monoclinic IGZO [P2/m, no. 10], Zn antisite on the Ga site, Ga and Zn ordered in rows, charge +1, spin 1, about Cs symmetry, nucleus: O with 2 Ga at 1.91 to 2.15 Å and 2 Zn at 1.97 to 2.01 Å, 2.61 Å from the atom with the most spin, mean of 2 alike
functional: hybrid DFT (HSE06)
remark: the sign means little, as η is near 1
quadrupole coupling eQVzz/h of ¹⁷O: -2.67 MHz
field-gradient asymmetry η: 0.91

adsorbed TaCl5 on ε-TaN(10-11) (N termination)
functional: rev-vdW-DF2
remark: this method missed its lab check on binding energies
harmonic free energy of adsorption at 10 Pa (200 °C): -2.77 eV
harmonic free energy of adsorption at 10 Pa (300 °C): -2.49 eV
harmonic free energy of adsorption at 10 Pa (400 °C): -2.22 eV

diamond cubic Si [Fd-3m], Rh on Si's site, charge +1, no free-carrier scattering, 1e20 defects/cm³, 300 K, relaxation-time approximation
functional: HSE06 (partly with r²SCAN force constants) + T-matrix and Boltzmann transport
remark: the same calculation in r2SCAN missed its lab check on dopants that give free carriers; from a small supercell, whose images affect the defect strongly
phonon frequency (below which 50% of the heat is carried): 1.5 THz
phonon mean free path (below which 50% of the heat is carried): 1100 nm

gaseous NbF4(NHMe), name: tetrafluoro(methylamido)niobium
functional: ωB97M-V//ωB97X-D3(BJ)
N 2p share of the orbital emptied by vertical ionization: 68 %
H 1s share of the orbital emptied by vertical ionization: 10 %
Nb 4d share of the orbital emptied by vertical ionization: 10 %
F 2p share of the orbital emptied by vertical ionization: 6 %
C 2p share of the orbital emptied by vertical ionization: 5 %
root-mean-square radius of the orbital emptied by vertical ionization: 1.5 Å

cubic trimolybdenum silicide [Pm-3n, no. 223], randomly distributed Si_Mo substitutional defects, concentration 8% on the molybdenum sublattice, 6.2 per 100 sites overall
functional: DFT (PBEsol)
root-mean-square displacement of the atoms from their lattice sites: 0.08 Å
largest principal strain against the perfect crystal at equal volume (in any cell, uncertain by up to 2 points): 0.7 %

rutile stannic oxide, oxygen divacancy, lowest-energy configuration for each charge state
functional: DFT (r2SCAN)
remark: not checked against measurements
relaxation volume (charge +2, Fermi level at the valence band top): 2.1 Å³
relaxation volume (charge +2, Fermi level at the conduction band bottom): 19.2 Å³
slope of the formation energy with tensile biaxial strain in the (001) plane (charge +2, Fermi level at the valence band top): -127 meV/%
slope of the formation energy with tensile strain under uniaxial stress along [100] (charge +2, Fermi level at the valence band top): -25 meV/%

dissociation of RuO(acac)* into Ru(acac)* and O* on Ru(10-15), acac: acetylacetonate
functional: RPBE//rev-vdW-DF2
remark: this method puts whole depositions too far uphill
reaction energy (each species adsorbed separately): -0.35 eV

neutral Ge atom interacting with a neutral Br atom in vacuum, lowest-energy state found, zero impact parameter, as a function of c.m. collision energy
functional: scalar-relativistic LDA
remark: not checked against measurements
distance of closest approach (at 1000 eV): 0.601 Å
distance of closest approach (at 3000 eV): 0.4182 Å